DFT results

We ran DFT (r2SCAN) on Cd substituting for In in In2MnZr2S6 [C2/m] (1 in 6) (remark: not the ground state) and found that its net magnetic moment of the simulation cell (spin only) is 14.07 μB and its largest on-site spin moment is 4.426 μB. When Mo substituting for Mn in Ta2MnSe4 [P-1] (1 in 4) is calculated with HISS, the net magnetic moment of the simulation cell (spin only) is 5.262 μB and the largest on-site spin moment is 4.442 μB. We ran DFT (r2SCAN) on Au₃Ni₂PdSn₆ [No. 164] and found that its formation enthalpy is -0.24 eV atom⁻¹. When a 2D sheet of Se₁₂Ta₇ [No. 12] (1 monolayer) is calculated with r2SCAN+D3(BJ), the formation enthalpy is -0.86 eV atom⁻¹.